First-principles data

r²SCAN predicts that melt-quenched amorphous Hf0.55Ta0.27Si0.18Ox (remark: a learned potential made the glass) has a static dielectric constant of 14.2.
r²SCAN gives amorphous Si50P25Ti25 oxide (remark: a learned potential made the glass) a static dielectric constant of 6.37.
r²SCAN gives melt-quenched amorphous silicon aluminum oxynitride (Si0.65Al0.35O0.482N0.895) (remark: a learned potential made the glass) a static dielectric constant of 8.60.
r²SCAN predicts that melt-quenched amorphous Si0.72B0.23Ge0.05Ox (remark: a learned potential made the glass) has a static dielectric constant of 3.86.
r²SCAN gives amorphous As31Ge27Te42 (remark: a learned potential made the glass) a static dielectric constant of 19.2.
r²SCAN gives amorphous In83Si10W7 oxide (remark: a learned potential made the glass) a static dielectric constant of 16.4.
r²SCAN gives melt-quenched amorphous Y0.45Si0.29Zr0.26Ox (remark: a learned potential made the glass) a static dielectric constant of 15.4.
r²SCAN predicts that melt-quenched amorphous hafnium aluminum zirconium oxynitride (Hf0.77Al0.15Zr0.08O1.353N0.382) (remark: a learned potential made the glass) has a static dielectric constant of 20.4.
r²SCAN predicts that melt-quenched amorphous Zn0.32Al0.31In0.28Sn0.09Ox (remark: a learned potential made the glass) has a static dielectric constant of 11.7.
r²SCAN gives melt-quenched amorphous In0.46Ge0.23Sn0.17Zn0.14Ox (remark: a learned potential made the glass) a static dielectric constant of 14.9.
r²SCAN predicts that melt-quenched amorphous titanium zirconium oxide (Zr/(Ti+Zr) = 0.11) (remark: a learned potential made the glass) has a static dielectric constant of 29.4.
r²SCAN predicts that melt-quenched amorphous TaNbOx (Ta:Nb = 51:49) (remark: a learned potential made the glass) has a static dielectric constant of 21.9.
r²SCAN gives amorphous La50Sc50 oxide (remark: a learned potential made the glass) a static dielectric constant of 23.7.
r²SCAN predicts that melt-quenched amorphous In0.28Hf0.27Sn0.24Al0.21Ox (remark: a learned potential made the glass) has a static dielectric constant of 14.3.
r²SCAN predicts that amorphous In54Zn46 oxide (remark: a learned potential made the glass) has a static dielectric constant of 14.6.
r²SCAN predicts that melt-quenched amorphous Zn0.54In0.35Zr0.11Ox (remark: a learned potential made the glass) has a static dielectric constant of 16.9.
r²SCAN gives melt-quenched amorphous Nb0.61Si0.39Ox (remark: a learned potential made the glass) a static dielectric constant of 12.1.
r²SCAN gives melt-quenched amorphous Hf0.5Mg0.28Zr0.22Ox (remark: a learned potential made the glass) a static dielectric constant of 18.2.
r²SCAN predicts that amorphous Ta93Ti7 oxide (remark: a learned potential made the glass) has a static dielectric constant of 19.7.
r²SCAN gives melt-quenched amorphous silicon calcium oxynitride (Si0.71Ca0.29O0.437N0.849) (remark: a learned potential made the glass) a static dielectric constant of 10.3.
r²SCAN gives melt-quenched amorphous Si0.61Al0.24Li0.15Ox (remark: a learned potential made the glass) a static dielectric constant of 5.02.
r²SCAN predicts that amorphous Si62P23Zn15 oxide (remark: a learned potential made the glass) has a static dielectric constant of 4.58.
r²SCAN gives melt-quenched amorphous Hf0.57Al0.27Ti0.16Ox (remark: a learned potential made the glass) a static dielectric constant of 17.9.
r²SCAN gives amorphous La47Al28Hf25 oxide (remark: a learned potential made the glass) a static dielectric constant of 18.8.
r²SCAN gives melt-quenched amorphous La0.51Ta0.49Ox (remark: a learned potential made the glass) a static dielectric constant of 20.5.
r²SCAN predicts that melt-quenched amorphous Si0.71Na0.29Ox (remark: a learned potential made the glass) has a static dielectric constant of 5.16.
r²SCAN predicts that amorphous Zn55Ga36Ge9 oxide (remark: a learned potential made the glass) has a static dielectric constant of 11.8.
r²SCAN gives melt-quenched amorphous Ta0.54Al0.22Hf0.13Mg0.11Ox (remark: a learned potential made the glass) a static dielectric constant of 15.0.
r²SCAN gives amorphous Sn56Zn31Mg13 oxide (remark: a learned potential made the glass) a static dielectric constant of 14.4.
r²SCAN predicts that amorphous Si41B24Al18La17 oxynitride with 42% N (remark: a learned potential made the glass) has a static dielectric constant of 9.81.
r²SCAN gives melt-quenched amorphous zinc tin oxide (Zn0.53Sn0.47O1.47) (remark: a learned potential made the glass) a static dielectric constant of 14.1.
r²SCAN gives amorphous Ta11Te89 oxide (remark: a learned potential made the glass) a static dielectric constant of 26.5.